First-principles data

According to Meep, on r²SCAN, intermetallic Ta2Ni4Pt in C2/m has an ER of the wire-grid polarizer (WGP) at 365 nm of 41.4 dB and a pass-axis transmittance of the wire grid at 365 nm of 64 %.
According to Meep, on r²SCAN, intermetallic Sc3Os4Sn in Im-3m (gap: HSE06, wavelength: 365, period: 100, width: 30, height: 150) has an ER of the wire-grid polarizer (WGP) at 365 nm of 57.9 dB and a pass-axis transmittance of the wire grid at 365 nm of 58 %.
At the Meep, on r²SCAN with the gap of G0W0 from r²SCAN level, half-Heusler ZrCoSb (gap: G0W0, wavelength: 365, period: 100, width: 30, height: 150) shows an ER of the wire-grid polarizer (WGP) at 365 nm of 34.8 dB and a pass-axis transmittance of the wire grid at 365 nm of 65 %.
According to Meep, on r²SCAN with the gap of HSE06, Bi2O2Te in I4/mmm has an ER of the wire-grid polarizer (WGP) at 365 nm of 45.9 dB and a pass-axis transmittance of the wire grid at 365 nm of 60 %.